HSE06//r²SCAN+rVV10 run on (112̄0) face of 4H-SiC, initially bare, after uptake of 3.7 I per square nanometre, reaction 1/2 I2(g) → I(surface), 1.07 nm² cell (remark: r2SCAN+rVV10 missed its lab check on metals) finished: integral reaction energy at this coverage, averaged from zero coverage = -1.27 eV, mean ΔE_rxn from 1.9 nm⁻² up to this coverage = -1.24 eV
r²SCAN run on Si2 Ti1 (No. 63), (100) cleavage, C49 structure, axes a < c < b, a cut that shares one atomic plane's atoms between the two sides, with 1 Ti and 1 Si per cell outermost on one side and 1 Ti and 3 Si per cell on the other (remark: not checked against measurements; r2SCAN probably overstates the clean faces' magnetism; this cut was chosen for its relaxed work, and a flat one may break fewer bonds) finished: rigid W_sep (both faces together, unrelaxed) = 4.51 J/m2, maximum traction under rigid separation = 30.4 GPa, opening displacement at peak traction = 0.6 Å, unrelaxed work of separation per bond broken = 0.68 eV
rev-vdW-DF2 run on clean Mo(110), band of the rock of CH3 bonded to Mo and Si (the lower in wavenumber of 2 such; 3 modes per cell) at the reacting site before the step F* + SiMe3* → SiMe3F (earlier: SiMe3F dissociates at its bond to F), 1.1 nm² cell (remark: such values missed their lab check in r2SCAN+rVV10) finished: intensity-weighted average harmonic wavenumber = 725 cm^-1
B3LYP-D4/C-PCM with no outer waters run on aqueous [Sn(C6H5O7)(OH)2(H2O)]⁻, octahedral, singlet, ligand bound by 1 alcohol O and 2 carboxyl O, protonated at carboxyl O; ligand, in any protonation state: citrate finished: harmonic wavenumber of the highest-frequency mode = 3789 cm^-1
r²SCAN run on monoclinic ZrO₂ (No. 14), Zr-site Mg complexed with Zr-site Y, in its lowest form at each charge (remark: its two charges lie on unlike sites or axes; not checked against measurements) finished: ε(0/-) − E_v = 0.47 eV, shift per unit pressure of the (0/-1) defect level measured from the valence band edge, E_T − E_V = 7 meV/GPa, pressure derivative of the (0/-1) level depth below the conduction-band minimum = -6 meV/GPa
r²SCAN run on amorphous In-Ga-Zn oxide (In:Ga:Zn = 1:4:1), O atom (bonded to 2 In and 1 Ga; 2.41 Å from the defect) at interstitial H (charge -1; as a hydroxyl; nearest metals Ga at 2.4 Å, Ga at 2.4 Å, Ga at 2.5 Å, In at 2.6 Å and Ga at 2.8 Å) (remark: not checked against measurements; a learned potential made the glass; metals trap two of the electrons, and in HSE06 such forms are almost never as stable as charge +1; includes a lasting rearrangement of the glass; without the cell's charged background, about 0.2 eV higher per unit of positive charge; with the core hole its sign may differ) finished: ΔE_B(O 1s, initial state) with respect to the pristine-film O average = -0.56 eV, initial-state contribution to the O 1s binding energy shift, referenced to the same atom with no defect present = -0.39 eV
harmonic transition-state theory on RPBE//rev-vdW-DF2 run on reaction SiH2SiH2* → 2 SiH2* on Ni-terminated δ-Ni2Si(100) (axes b < a < c) precovered with 13.4 Si per nm², 1.05 nm² cell (remark: the barrier may be too high, as the path starts above the reactants' lowest state; the saddle has no imaginary mode on a rigid slab) finished: log10 k_b (s⁻¹ per site, unit coverages) at 300 °C = 3.3
optB88-vdW//rev-vdW-DF2 run on Si₃H₈* → SiH₃SiH₂SiH₂* + H* on F-precovered, Si-terminated tetragonal MoSi₂(112) (14.5 F/nm²), 1.24 nm² cell (remark: the same calculation in rev-vdW-DF2 missed its lab check on clean surfaces' barriers; the layer has a lower arrangement that the search missed; the barrier may be far too high, as the path may not begin at the reactant's lowest pose; the surface itself rearranges; counts from the reactant's rearranged layer; the top may be too high, as its layer is in a higher form than the reactant's; may include a further rebuilding of the surface) finished: energy of the activated complex relative to the reactant in the gas phase = 0.96 eV, change in apparent activation energy relative to the clean surface, both measured from the gas phase = 1.21 eV
PBEsol ΔSCF on r²SCAN+rVV10 geometries run on fluorinated bixbyite In2O3(111), with 3.4 bridging F per nm², Mo atom (in F5Mo; bonded to 5 F, and to O of the surface) of reacted MoF6 (split into F5MoO (with O from the slab, on In) and F (on In)), coverage 0.56 per nm² (remark: not checked against measurements; other products may be lower; less sure, as electrons probably drifted into a level that the hole pulls down; less sure for a transition metal in a compound) finished: shift in Mo 3d5/2 core ionisation energy relative to molybdenum attached to 6 F in MoF₆ gas = -4.11 eV
LAK on r²SCAN geometries run on amorphous InGaZnO4 (cooled at 3 K/ps), In atom (bonded to 6 O at 2.09 to 2.47 Å), defect-free, quenched sample 6 (remark: such values missed their lab check, which had only other elements; a learned potential made the glass) finished: ¹¹⁵In quadrupole coupling C_Q (eQV_zz/h) = -149 MHz
HSE06-D3(BJ)//r²SCAN+rVV10 run on α-cristobalite SiO₂(101) with 4.9 × 10¹⁴ NH₂ cm⁻², etch step (*O)2Si(OH)2 + H2O(g) → (*O)Si(OH)3 + *OH (H2O breaking the Si-O back bond; once the site has reacted with 1 H2O), 1.63 nm² cell (remark: not checked against measurements; the surface is metastable, as it has a lower form) finished: energy of adsorption before reaction (negative = favourable) = -0.50 eV, ΔE (separated reactants → product) = 0.14 eV, reaction energy at the most favourable site found (product relative to separated reactants) = -0.23 eV
PBEsol run on Al1 Ni1 (No. 221), randomly distributed Ta_Al substitutional defects, 2.8 per 100 lattice sites, or 6% of the Al sites, begun with parallel moments finished: closest Ta···Ta contact = 2.94 Å, closest Ta···Al contact = 2.84 Å, closest Ta···Ni contact = 2.48 Å, closest Al···Al contact = 2.78 Å, closest Al···Ni contact = 2.46 Å, closest Ni···Ni contact = 2.81 Å
CCSD(T)//ωB97X-D3(BJ) run on gas-phase ion-pair formation e⁻ + AcOnBu → CH3CH2CH2CH2OCO⁺ + CH3⁻ + e⁻, parent molecule: butyl acetate (remark: not checked against measurements) finished: thermochemical reaction threshold ΔE(0 K) = 10.81 eV
RPBE//r²SCAN+rVV10 run on fluorinated anatase TiO2(101), with 5.2 terminal F and 5.2 bridging F per nm², after replacing 0.9 O per nm² by 2 F each, reaction O(surface) + F2(g) → 2 F(surface) + 1/2 O2(g), 1.16 nm² cell (remark: not checked against measurements; a rebuilt layer, which a real surface needn't reach) finished: integral reaction energy at this coverage, averaged from zero coverage = -3.37 eV
LAK on r²SCAN geometries run on a-InGaZnO (In:Ga:Zn = 1:3:6), O atom (bonded to 1 In and 2 Ga; 2.00 Å from the defect) at interstitial H (charge +1; as a hydroxyl; nearest metals Zn at 2.3 Å, Ga at 2.5 Å, Ga at 2.6 Å, Zn at 2.7 Å and Ga at 3.1 Å) (remark: such values missed their lab check; a learned potential made the glass) finished: electric quadrupole coupling constant C_Q of the O-17 nucleus = 3.78 MHz
HSE06 run on monoclinic HfO₂, O-site C complexed with Hf-site Zr, charge -1, spin 1/2, on the O site with 4 Hf at a mean 2.20 Å, about C1 symmetry, nucleus: O with 4 Hf at 2.13 to 2.28 Å, 2.66 Å from the atom with the most spin (remark: this charge is never the stable one) finished: ¹⁷O A-tensor eigenvalue of smallest magnitude = -4.01 MHz, ¹⁷O HFC principal value A_ii (second largest in magnitude) = -4.48 MHz, largest-magnitude principal value of the ¹⁷O hyperfine tensor = -18.2 MHz, A_iso^core(¹⁷O) = 3.46 MHz